Relaxed structures from a DFT study of a C dangling bond (backed by three Si) near the interface of SiO2 on the polar faces of 4H-SiC (model 2)

They can include metastable forms and reference structures, such as a clean host or a free molecule. Learned potentials proposed many of the starting structures, and made any amorphous part.

A reaction's end (C91H9O62Si119, net moment 1 μB), relaxed in r2SCAN:
281
Lattice="11.0972 0 0 -0.4268 11.089 0 -0.5752 0.4311 25.8088" pbc="T T T"
C 9.693 1.316 0.636
C 1.589 0.625 0.657
C 3.696 2.875 0.703
C 8.815 4.261 0.734
C 5.821 5.076 0.704
C 2.794 5.803 0.723
C 7.077 10.175 0.672
C 4.123 10.984 0.686
C 6.69 2.063 0.763
C 0.706 3.559 0.804
C -0.18 6.5 0.77
C 7.957 7.251 0.766
C 4.967 7.996 0.752
C 1.964 8.738 0.768
C 10.105 9.468 0.941
Si 6.256 0.353 1.349
Si 3.269 1.139 1.33
Si 0.287 1.823 1.337
Si 8.4 2.54 1.336
Si 5.408 3.315 1.319
Si 7.547 5.525 1.346
Si 4.511 6.291 1.346
Si 3.686 9.228 1.305
Si 0.729 9.995 1.342
Si 8.803 10.707 1.295
Si 2.406 4.075 1.379
Si 10.509 4.775 1.4
Si 1.527 7.025 1.381
Si 9.653 7.734 1.372
Si 6.667 8.461 1.365
C 6.248 0.351 3.237
C 3.267 1.114 3.226
C 0.275 1.827 3.235
C 8.393 2.562 3.232
C 5.403 3.327 3.22
C 7.529 5.524 3.241
C 4.53 6.274 3.24
C 3.688 9.246 3.216
C 0.712 9.991 3.245
C 8.786 10.713 3.216
C 2.408 4.061 3.261
C 10.514 4.788 3.276
C 1.547 7.019 3.264
C 9.659 7.741 3.269
C 6.674 8.485 3.253
Si 10.089 9.484 3.846
Si 1.56 0.614 3.873
Si 9.664 1.337 3.862
Si 6.679 2.084 3.854
Si 3.696 2.834 3.869
Si 0.7 3.555 3.883
Si 8.804 4.288 3.876
Si 5.818 5.044 3.864
Si 2.829 5.785 3.882
Si -0.155 6.518 3.89
Si 7.953 7.251 3.876
Si 4.96 8.003 3.858
Si 1.982 8.752 3.865
Si 7.096 10.212 3.865
Si 4.112 10.961 3.858
C 9.668 1.344 5.749
C 6.671 2.091 5.744
C 4.956 7.998 5.744
C 10.092 9.484 5.74
C 7.101 10.221 5.747
C 4.108 10.963 5.747
C 1.556 0.614 5.763
C 3.69 2.827 5.762
C 0.7 3.56 5.771
C 8.804 4.291 5.76
C 5.815 5.038 5.752
C 2.829 5.778 5.763
C -0.15 6.518 5.769
C 7.955 7.251 5.757
C 1.977 8.746 5.752
Si 10.943 0.114 6.391
Si 7.957 0.865 6.372
Si 4.969 1.595 6.392
Si 1.983 2.333 6.405
Si 10.089 3.066 6.4
Si 7.096 3.811 6.396
Si 4.111 4.553 6.401
Si 1.127 5.286 6.408
Si 9.242 6.015 6.384
Si 6.241 6.762 6.375
Si 3.245 7.505 6.379
Si 0.269 8.249 6.388
Si 8.387 8.986 6.367
Si 5.386 9.726 6.368
Si 2.404 10.468 6.393
C 8.386 8.985 8.249
C 7.959 0.88 8.255
C 4.97 1.597 8.293
C 1.981 2.334 8.303
C 10.091 3.069 8.299
C 7.095 3.816 8.298
C 4.108 4.554 8.301
C 1.127 5.286 8.308
C 9.254 6.006 8.266
C 6.241 6.759 8.261
C 3.231 7.5 8.259
C 0.268 8.246 8.287
C 5.385 9.723 8.252
C 2.401 10.468 8.291
C -0.586 11.204 8.291
Si 7.975 7.239 8.84
Si 4.934 7.984 8.848
Si 7.105 10.242 8.832
Si 1.545 0.61 8.925
Si 9.66 1.349 8.923
Si 6.679 2.092 8.924
Si 3.688 2.829 8.93
Si 0.699 3.563 8.937
Si 8.807 4.297 8.927
Si 5.812 5.047 8.928
Si 2.829 5.787 8.938
Si -0.151 6.52 8.927
Si 1.974 8.739 8.913
Si 10.083 9.474 8.908
Si 4.116 10.954 8.905
C 7.982 7.23 10.686
C 4.924 7.972 10.7
C 7.109 10.248 10.676
C 1.54 0.612 10.819
C 9.657 1.345 10.824
C 6.684 2.088 10.828
C 3.688 2.829 10.822
C 0.696 3.568 10.832
C 8.802 4.3 10.826
C 5.808 5.044 10.834
C 2.827 5.793 10.847
C -0.15 6.526 10.83
C 1.982 8.744 10.804
C 10.083 9.469 10.803
C 4.121 10.95 10.794
Si 6.67 8.485 11.12
Si 6.271 0.342 11.411
Si 3.26 1.094 11.427
Si 7.521 5.559 11.426
Si 9.637 7.741 11.428
Si 3.706 9.213 11.416
Si 0.7 9.965 11.44
Si 8.785 10.694 11.411
Si 0.259 1.85 11.475
Si 8.389 2.575 11.489
Si 5.397 3.308 11.475
Si 2.405 4.063 11.474
Si 10.507 4.801 11.461
Si 4.536 6.287 11.477
Si 1.555 7.043 11.486
C 6.666 8.475 12.846
C 6.297 0.311 13.321
C 3.268 1.081 13.31
C 7.503 5.59 13.325
C 3.753 9.209 13.324
C 0.702 9.963 13.336
C 8.765 10.659 13.309
C 0.242 1.86 13.4
C 8.4 2.577 13.434
C 5.402 3.283 13.397
C 2.408 4.067 13.374
C 10.494 4.815 13.351
C 1.553 7.082 13.41
C 9.605 7.741 13.362
C 4.547 6.297 13.465
Si 7.044 9.971 13.843
Si 1.542 0.612 13.925
Si 7.776 7.423 13.861
Si 5.201 8.064 13.884
Si 10.074 9.453 13.886
Si 4.161 10.945 13.858
Si 9.646 1.259 14.017
Si 6.698 2.02 13.997
Si 3.671 2.794 13.96
Si 0.678 3.604 14.004
Si 8.778 4.367 13.976
Si 5.837 5.033 13.97
Si 2.801 5.81 14.044
Si -0.181 6.545 13.97
Si 2.048 8.829 14.029
C 6.679 8.501 15.165
H 1.509 0.612 15.392
O 9.981 9.427 15.518
O 4.254 10.894 15.489
O 9.718 0.906 15.649
O 6.756 1.885 15.628
O 3.588 2.675 15.585
O 0.688 3.868 15.648
O 8.622 4.528 15.616
O 6.008 5.019 15.606
O -0.053 6.414 15.608
O 2.506 5.754 15.686
O 2.229 9.228 15.666
Si 1.013 5.362 16.269
H 6.695 8.515 16.25
Si 7.32 4.822 16.548
Si 3.172 10.275 16.521
Si 9.594 10.623 16.51
Si 3.56 2.044 17.062
O 2.917 0.533 17.164
Si 6.583 2.122 17.218
O 8.324 10.203 17.449
O 7.515 6.091 17.504
O -0.251 10.793 17.512
O 5.053 1.929 17.647
O 7.061 3.615 17.566
O 4.029 9.556 17.675
O 0.85 5.474 17.866
O 2.759 3.099 17.996
O 7.483 1.206 18.158
O 5.767 7.721 18.466
Si 7.912 11.091 18.752
O 0.74 1.824 18.873
Si 6.893 6.649 18.881
Si 4.473 8.587 18.867
Si 0.155 0.369 18.977
O 3.253 7.574 19.096
Si 1.924 2.776 19.345
O 9.711 0.468 19.468
Si 0.543 5.4 19.457
O 8.095 7.463 19.561
O 10.099 5.757 19.83
O 6.333 5.501 19.909
O -0.514 8.352 19.922
O 7.05 10.375 19.903
O 1.091 3.99 19.985
O 0.638 10.655 20.049
O 3.769 5.258 20.289
Si 9.495 7.201 20.285
O 4.748 9.347 20.275
O 5.319 0.817 20.36
O 2.928 2.11 20.412
O 1.391 6.437 20.357
Si 2.97 6.656 20.381
Si 5.692 10.567 20.759
Si 5.214 4.855 20.899
Si 0.154 9.424 20.95
Si 4.358 1.866 21.114
O 5.218 3.248 21.084
O 3.46 7.391 21.729
O 1.36 8.861 21.843
O 9.167 7.379 21.866
O 10.07 9.855 21.982
O 6.027 10.638 22.347
O 5.353 5.457 22.405
O 4.003 1.211 22.558
Si 2.671 8.425 22.667
Si 9.304 8.695 22.809
O 3.528 9.724 23.09
O 7.92 9.276 23.367
Si 7.014 10.598 23.628
Si 3.095 11.19 23.621
O 8.232 0.923 23.748
Si 5.491 4.742 23.84
O 7 4.229 23.95
O 1.475 11.085 23.852
O -0.35 1.376 23.995
O 4.607 3.387 24.044
O 1.964 2.513 24.114
O 2.741 4.962 24.067
O 2.404 7.647 24.056
O 10.236 8.241 24.051
O 9.308 3.397 24.194
O 8.941 6.019 24.223
O 0.45 5.971 24.254
H 9.876 10.527 24.376
Si 1.119 1.211 24.604
Si 9.301 1.826 24.57
Si 3.107 3.493 24.667
Si 8.358 4.599 24.702
Si 1.99 6.227 24.698
Si 10.26 6.798 24.751
H 9.703 10.195 25.041
O 6.252 10.385 25.043
O 4.152 0.544 25.051
O 5.22 5.799 25.059
H 6.104 2.444 25.479
H 0.126 4.013 25.518
H 7.36 7.703 25.479
H 4.427 8.412 25.466
H 1.351 9.157 25.484

A reaction's end (C91H9O62Si119, net moment 1 μB), relaxed in r2SCAN:
281
Lattice="11.0972 0 0 -0.4268 11.089 0 -0.5752 0.4311 25.8088" pbc="T T T"
C 1.586 0.621 0.655
C 9.679 1.315 0.652
C 3.684 2.87 0.697
C 8.811 4.26 0.733
C 5.814 5.07 0.705
C 2.787 5.8 0.721
C 7.064 10.175 0.68
C 4.117 10.983 0.69
C 6.681 2.062 0.766
C 0.698 3.561 0.805
C -0.192 6.506 0.773
C 7.949 7.249 0.772
C 4.958 7.994 0.755
C 1.964 8.729 0.777
C 10.071 9.464 0.791
Si 3.26 1.135 1.329
Si 0.282 1.821 1.334
Si 8.391 2.54 1.341
Si 5.396 3.311 1.317
Si 7.54 5.522 1.345
Si 4.505 6.288 1.345
Si 3.68 9.227 1.313
Si 0.699 9.986 1.311
Si 8.796 10.699 1.303
Si 6.248 0.353 1.355
Si 2.399 4.072 1.378
Si 10.502 4.777 1.402
Si 1.521 7.019 1.384
Si 9.642 7.746 1.383
Si 6.657 8.459 1.368
C 6.242 0.35 3.241
C 3.259 1.11 3.226
C 0.268 1.826 3.232
C 8.385 2.561 3.236
C 5.394 3.325 3.22
C 7.523 5.522 3.242
C 4.523 6.271 3.24
C 3.681 9.246 3.22
C 0.692 9.983 3.221
C 8.783 10.706 3.213
C 2.401 4.059 3.26
C 10.506 4.787 3.278
C 1.539 7.014 3.265
C 9.653 7.746 3.267
C 6.666 8.483 3.255
Si 1.55 0.605 3.864
Si 9.658 1.333 3.86
Si 6.671 2.083 3.856
Si 3.688 2.831 3.869
Si 0.693 3.553 3.882
Si 8.797 4.287 3.877
Si 5.811 5.041 3.863
Si 2.822 5.782 3.883
Si -0.164 6.519 3.891
Si 7.947 7.25 3.876
Si 4.952 8.002 3.86
Si 1.969 8.752 3.857
Si 10.082 9.482 3.853
Si 7.091 10.21 3.866
Si 4.105 10.96 3.861
C 9.662 1.342 5.748
C 6.664 2.089 5.746
C 4.95 7.996 5.745
C 1.969 8.746 5.747
C 10.086 9.483 5.743
C 7.095 10.219 5.748
C 4.102 10.962 5.749
C 1.549 0.609 5.757
C 3.683 2.825 5.762
C 0.694 3.558 5.771
C 8.798 4.29 5.762
C 5.809 5.036 5.752
C 2.822 5.776 5.764
C -0.157 6.517 5.769
C 7.949 7.249 5.757
Si 10.937 0.113 6.391
Si 7.951 0.864 6.372
Si 4.963 1.594 6.393
Si 1.976 2.33 6.402
Si 10.083 3.064 6.399
Si 7.09 3.81 6.397
Si 4.105 4.551 6.401
Si 1.12 5.284 6.407
Si 9.236 6.013 6.386
Si 6.234 6.76 6.375
Si 3.238 7.504 6.377
Si 0.264 8.247 6.389
Si 8.38 8.983 6.368
Si 5.381 9.724 6.368
Si 2.398 10.466 6.391
C 8.381 8.983 8.25
C 7.954 0.879 8.255
C 4.965 1.596 8.294
C 1.975 2.332 8.301
C 10.086 3.068 8.3
C 7.09 3.815 8.299
C 4.103 4.553 8.302
C 1.122 5.284 8.308
C 9.249 6.005 8.267
C 6.236 6.758 8.261
C 3.226 7.498 8.258
C 0.263 8.245 8.287
C 5.38 9.721 8.253
C 2.396 10.466 8.29
C -0.591 11.202 8.291
Si 7.97 7.237 8.841
Si 4.929 7.983 8.848
Si 7.1 10.24 8.832
Si 1.541 0.608 8.925
Si 9.655 1.347 8.923
Si 6.674 2.091 8.924
Si 3.683 2.827 8.93
Si 0.695 3.561 8.937
Si 8.803 4.296 8.927
Si 5.808 5.046 8.929
Si 2.824 5.786 8.938
Si -0.155 6.519 8.927
Si 1.969 8.738 8.913
Si 10.078 9.473 8.908
Si 4.111 10.952 8.905
C 7.978 7.228 10.687
C 4.92 7.971 10.701
C 7.105 10.247 10.676
C 1.536 0.611 10.819
C 9.654 1.344 10.824
C 6.68 2.087 10.828
C 3.684 2.829 10.823
C 0.692 3.567 10.832
C 8.798 4.299 10.827
C 5.804 5.043 10.835
C 2.823 5.792 10.848
C -0.153 6.524 10.831
C 1.978 8.743 10.804
C 10.079 9.468 10.803
C 4.118 10.949 10.794
Si 6.666 8.484 11.121
Si 6.267 0.341 11.411
Si 3.257 1.093 11.427
Si 7.518 5.557 11.427
Si 9.634 7.74 11.429
Si 3.702 9.212 11.416
Si 0.696 9.964 11.439
Si 8.781 10.693 11.41
Si 0.256 1.849 11.474
Si 8.386 2.574 11.488
Si 5.394 3.306 11.476
Si 2.401 4.062 11.475
Si 10.503 4.8 11.461
Si 4.532 6.286 11.479
Si 1.552 7.041 11.487
C 6.663 8.474 12.846
C 6.295 0.31 13.321
C 3.266 1.081 13.31
C 7.501 5.59 13.326
C 3.75 9.208 13.324
C 0.7 9.963 13.334
C 8.763 10.658 13.309
C 0.24 1.859 13.399
C 8.397 2.575 13.431
C 5.401 3.282 13.399
C 2.405 4.066 13.377
C 10.491 4.814 13.353
C 1.55 7.081 13.412
C 9.603 7.74 13.364
C 4.543 6.296 13.468
Si 7.042 9.971 13.843
Si 1.54 0.612 13.925
Si 7.773 7.423 13.861
Si 5.198 8.064 13.885
Si 10.073 9.453 13.885
Si 4.159 10.944 13.857
Si 9.644 1.259 14.015
Si 6.698 2.018 13.998
Si 3.669 2.793 13.963
Si 0.676 3.603 14.007
Si 8.776 4.364 13.975
Si 5.834 5.032 13.972
Si 2.797 5.809 14.048
Si -0.184 6.544 13.973
Si 2.045 8.829 14.028
C 6.677 8.502 15.166
H 1.509 0.61 15.391
O 9.988 9.431 15.518
O 4.251 10.894 15.487
O 9.717 0.91 15.646
O 6.763 1.882 15.63
O 3.592 2.672 15.589
O 8.619 4.517 15.616
O 6.007 5.02 15.608
O -0.059 6.412 15.611
O 0.685 3.867 15.652
O 2.5 5.753 15.691
O 2.226 9.228 15.666
Si 1.007 5.36 16.275
H 6.693 8.517 16.251
Si 7.319 4.817 16.548
Si 3.17 10.274 16.52
Si 9.604 10.63 16.507
Si 3.569 2.039 17.065
O 2.919 0.531 17.167
Si 6.592 2.116 17.221
O 7.528 6.088 17.5
O 8.342 10.204 17.452
O -0.237 10.815 17.501
O 5.063 1.91 17.647
O 7.054 3.614 17.57
O 4.03 9.55 17.67
O 0.84 5.473 17.874
O 2.779 3.098 18.004
O 7.503 1.209 18.161
O 5.802 7.744 18.453
Si 7.934 11.094 18.755
O 0.761 1.833 18.895
Si 6.918 6.663 18.874
Si 4.494 8.587 18.856
Si 0.179 0.374 18.973
O 3.293 7.554 19.09
Si 1.95 2.783 19.358
O 9.735 0.466 19.47
Si 0.561 5.406 19.472
O 8.13 7.471 19.544
O 6.354 5.529 19.916
O 10.123 5.764 19.876
O -0.484 8.353 19.934
O 7.078 10.372 19.907
O 1.12 3.999 19.999
O 0.677 10.65 20.026
O 5.354 0.819 20.348
O 3.793 5.249 20.303
Si 9.513 7.216 20.299
O 4.763 9.351 20.263
O 2.963 2.121 20.424
O 1.421 6.446 20.357
Si 3.002 6.652 20.384
Si 5.713 10.564 20.752
Si 5.247 4.86 20.902
Si 0.198 9.431 20.945
Si 4.403 1.876 21.105
O 5.271 3.251 21.065
O 3.498 7.394 21.727
O 1.402 8.867 21.839
O 9.151 7.436 21.871
O 10.128 9.883 21.982
O 6.04 10.614 22.341
O 5.382 5.443 22.415
O 4.079 1.225 22.557
Si 2.71 8.429 22.667
Si 9.33 8.751 22.806
O 3.564 9.728 23.097
O 7.998 9.385 23.421
Si 6.999 10.638 23.642
Si 3.144 11.206 23.607
O 8.149 0.993 23.769
Si 5.496 4.716 23.848
O 1.522 11.139 23.764
O -0.416 1.216 24.039
O 4.577 3.381 24.038
O 7.005 4.191 23.967
O 1.885 2.527 24.13
O 2.717 4.958 24.061
O 2.428 7.648 24.052
O 10.22 8.271 24.07
O 9.345 3.385 24.208
O 0.446 6.009 24.242
O 8.944 6.011 24.215
Si 1.093 1.168 24.594
Si 9.282 1.812 24.591
Si 3.068 3.484 24.659
Si 8.371 4.584 24.701
Si 1.988 6.234 24.695
H -0.094 10.172 24.695
Si 10.248 6.811 24.755
O 6.235 10.382 25.049
O 4.151 0.554 25.057
O 5.223 5.782 25.058
H 6.099 2.436 25.482
H 0.122 4.015 25.519
H 7.358 7.705 25.484
H 4.419 8.415 25.469
H 1.387 9.123 25.492
H 9.466 9.839 25.509

A reaction's end (C91H9O62Si119, net moment 1 μB), relaxed in r2SCAN:
281
Lattice="11.0972 0 0 -0.4268 11.089 0 -0.5752 0.4311 25.8088" pbc="T T T"
C 1.586 0.621 0.656
C 9.679 1.315 0.653
C 3.685 2.871 0.698
C 8.811 4.26 0.733
C 5.814 5.07 0.705
C 2.787 5.8 0.721
C 7.064 10.175 0.681
C 4.117 10.983 0.69
C 6.681 2.062 0.767
C 0.698 3.561 0.805
C -0.192 6.506 0.773
C 7.949 7.249 0.772
C 4.959 7.994 0.755
C 1.964 8.729 0.778
C 10.071 9.464 0.792
Si 3.26 1.135 1.329
Si 0.282 1.821 1.335
Si 8.391 2.54 1.342
Si 5.396 3.311 1.318
Si 7.54 5.522 1.346
Si 4.505 6.288 1.345
Si 3.68 9.227 1.313
Si 0.699 9.986 1.312
Si 8.796 10.699 1.304
Si 6.248 0.353 1.355
Si 2.399 4.072 1.378
Si 10.502 4.776 1.402
Si 1.521 7.019 1.385
Si 9.642 7.746 1.384
Si 6.658 8.459 1.369
C 6.242 0.35 3.242
C 3.259 1.11 3.226
C 0.268 1.826 3.233
C 8.386 2.561 3.237
C 5.394 3.325 3.22
C 7.523 5.522 3.242
C 4.523 6.272 3.24
C 3.681 9.246 3.221
C 0.692 9.984 3.222
C 8.783 10.706 3.213
C 2.402 4.059 3.261
C 10.507 4.787 3.278
C 1.539 7.014 3.265
C 9.653 7.746 3.267
C 6.667 8.483 3.256
Si 1.55 0.606 3.865
Si 9.658 1.333 3.861
Si 6.671 2.083 3.857
Si 3.688 2.831 3.87
Si 0.694 3.553 3.883
Si 8.798 4.287 3.878
Si 5.811 5.041 3.864
Si 2.822 5.782 3.883
Si -0.164 6.519 3.891
Si 7.947 7.25 3.877
Si 4.953 8.002 3.86
Si 1.969 8.753 3.858
Si 10.082 9.482 3.853
Si 7.092 10.21 3.867
Si 4.105 10.96 3.861
C 9.662 1.342 5.749
C 6.665 2.089 5.747
C 4.95 7.996 5.746
C 1.969 8.746 5.748
C 10.086 9.483 5.744
C 7.096 10.219 5.748
C 4.102 10.962 5.749
C 1.549 0.61 5.758
C 3.683 2.825 5.762
C 0.694 3.558 5.771
C 8.799 4.29 5.762
C 5.809 5.036 5.752
C 2.823 5.776 5.764
C -0.156 6.517 5.77
C 7.949 7.249 5.758
Si 10.937 0.113 6.391
Si 7.951 0.864 6.372
Si 4.963 1.594 6.394
Si 1.976 2.33 6.402
Si 10.083 3.064 6.4
Si 7.09 3.81 6.397
Si 4.105 4.551 6.401
Si 1.121 5.284 6.408
Si 9.237 6.013 6.386
Si 6.235 6.76 6.375
Si 3.238 7.504 6.377
Si 0.264 8.247 6.389
Si 8.381 8.983 6.368
Si 5.381 9.725 6.369
Si 2.398 10.466 6.392
C 7.954 0.879 8.256
C 4.965 1.596 8.294
C 1.976 2.332 8.302
C 10.086 3.068 8.3
C 7.091 3.815 8.299
C 4.103 4.553 8.302
C 1.123 5.284 8.308
C 9.25 6.005 8.267
C 6.237 6.758 8.261
C 3.226 7.499 8.259
C 0.263 8.245 8.287
C 8.381 8.983 8.25
C 5.38 9.721 8.253
C 2.396 10.466 8.29
C -0.59 11.203 8.291
Si 7.97 7.237 8.841
Si 4.929 7.983 8.848
Si 7.101 10.24 8.832
Si 1.541 0.608 8.925
Si 9.655 1.348 8.923
Si 6.674 2.091 8.925
Si 3.684 2.827 8.931
Si 0.695 3.562 8.937
Si 8.803 4.296 8.928
Si 5.808 5.046 8.929
Si 2.824 5.786 8.938
Si -0.155 6.519 8.928
Si 1.97 8.738 8.913
Si 10.078 9.473 8.909
Si 4.111 10.952 8.905
C 7.979 7.228 10.688
C 4.92 7.971 10.701
C 7.105 10.247 10.677
C 1.537 0.611 10.819
C 9.654 1.344 10.825
C 6.68 2.087 10.828
C 3.684 2.829 10.823
C 0.693 3.567 10.832
C 8.798 4.299 10.827
C 5.804 5.043 10.835
C 2.823 5.792 10.848
C -0.153 6.525 10.831
C 1.978 8.743 10.805
C 10.08 9.468 10.803
C 4.118 10.949 10.795
Si 6.667 8.484 11.121
Si 6.267 0.341 11.411
Si 3.257 1.093 11.427
Si 7.518 5.558 11.427
Si 9.634 7.74 11.429
Si 3.703 9.212 11.416
Si 0.697 9.964 11.439
Si 8.782 10.693 11.411
Si 0.256 1.849 11.475
Si 8.386 2.574 11.489
Si 5.394 3.307 11.476
Si 2.401 4.062 11.476
Si 10.504 4.8 11.461
Si 4.532 6.286 11.479
Si 1.552 7.041 11.487
C 6.663 8.474 12.847
C 6.295 0.31 13.321
C 3.266 1.081 13.31
C 7.501 5.59 13.326
C 3.751 9.208 13.324
C 0.701 9.963 13.335
C 8.763 10.658 13.309
C 0.24 1.86 13.4
C 8.398 2.576 13.432
C 5.401 3.283 13.399
C 2.406 4.066 13.377
C 10.492 4.814 13.353
C 1.551 7.081 13.412
C 9.603 7.74 13.364
C 4.544 6.296 13.469
Si 7.042 9.971 13.843
Si 1.54 0.612 13.925
Si 7.774 7.423 13.862
Si 5.199 8.064 13.885
Si 10.073 9.452 13.885
Si 4.159 10.944 13.857
Si 9.644 1.259 14.015
Si 6.698 2.019 13.998
Si 3.669 2.793 13.962
Si 0.676 3.603 14.007
Si 8.777 4.365 13.975
Si 5.835 5.032 13.972
Si 2.798 5.809 14.048
Si -0.184 6.544 13.973
Si 2.046 8.829 14.029
C 6.678 8.502 15.166
H 1.509 0.612 15.391
O 9.987 9.429 15.518
O 4.252 10.895 15.487
O 9.718 0.908 15.647
O 6.763 1.882 15.63
O 3.592 2.674 15.588
O 8.621 4.519 15.616
O 6.008 5.018 15.608
O -0.058 6.412 15.611
O 0.685 3.868 15.652
O 2.501 5.754 15.691
O 2.227 9.228 15.667
Si 1.008 5.361 16.275
H 6.695 8.517 16.251
Si 7.322 4.818 16.548
Si 3.171 10.275 16.52
Si 9.604 10.628 16.507
Si 3.568 2.041 17.065
O 2.92 0.532 17.167
Si 6.592 2.117 17.22
O 7.527 6.088 17.501
O 8.34 10.203 17.452
O -0.238 10.81 17.502
O 5.062 1.916 17.647
O 7.059 3.613 17.57
O 4.031 9.552 17.671
O 0.842 5.474 17.874
O 2.776 3.1 18.002
O 7.499 1.206 18.161
O 5.795 7.737 18.456
Si 7.932 11.092 18.754
O 0.761 1.831 18.889
Si 6.916 6.66 18.875
Si 4.491 8.587 18.858
Si 0.177 0.373 18.972
O 3.285 7.559 19.092
Si 1.947 2.782 19.356
O 9.734 0.467 19.468
Si 0.559 5.406 19.471
O 8.126 7.471 19.545
O 6.355 5.526 19.917
O 10.12 5.766 19.872
O -0.487 8.354 19.933
O 7.076 10.371 19.907
O 1.115 3.997 19.996
O 0.675 10.651 20.027
O 5.351 0.818 20.348
O 3.793 5.253 20.3
Si 9.511 7.217 20.298
O 4.763 9.35 20.265
O 2.959 2.119 20.421
O 1.419 6.444 20.359
Si 2.999 6.654 20.384
Si 5.712 10.564 20.752
Si 5.244 4.86 20.902
Si 0.196 9.432 20.945
Si 4.399 1.875 21.104
O 5.265 3.251 21.065
O 3.495 7.394 21.728
O 1.399 8.866 21.84
O 9.151 7.435 21.87
O 10.125 9.883 21.982
O 6.038 10.615 22.342
O 5.378 5.443 22.415
O 4.075 1.225 22.556
Si 2.708 8.429 22.668
Si 9.328 8.75 22.806
O 3.562 9.728 23.096
O 7.996 9.383 23.421
Si 6.998 10.638 23.643
Si 3.142 11.206 23.607
O 8.149 0.992 23.77
Si 5.495 4.717 23.848
O 1.521 11.139 23.765
O -0.415 1.216 24.04
O 4.577 3.382 24.04
O 7.005 4.194 23.965
O 1.885 2.527 24.131
O 2.717 4.958 24.061
O 2.428 7.649 24.053
O 10.218 8.271 24.07
O 9.344 3.385 24.209
O 0.445 6.009 24.243
O 8.944 6.011 24.215
Si 1.093 1.168 24.595
Si 9.281 1.812 24.592
Si 3.068 3.484 24.66
Si 8.371 4.584 24.702
Si 1.988 6.234 24.695
H -0.097 10.172 24.692
Si 10.248 6.811 24.755
O 6.235 10.382 25.049
O 4.151 0.554 25.056
O 5.222 5.783 25.058
H 6.099 2.437 25.483
H 0.122 4.015 25.52
H 7.359 7.704 25.484
H 4.419 8.415 25.47
H 1.385 9.124 25.493
H 9.468 9.84 25.51
